| Formula | Space group | System | Functional | Shortest Ni–Sb bond length, q = 0 [Å] | off-centre displacement of the Ni atom at charge 0 [Å] | Shortest Ni–Sb bond length, q = -1 [Å] | off-centre displacement of the Ni atom at charge -1 [Å] | Shortest Ni–Sb bond length, q = -2 [Å] | off-centre displacement of the Ni atom at charge -2 [Å] |
|---|---|---|---|---|---|---|---|---|---|
| GaAlSb2 | P-4m2 | Ni_Al defect, ordered alloy | HSE06 | 2.56 | 0.12 | 2.56 | 0.12 | 2.52 | 0.08 |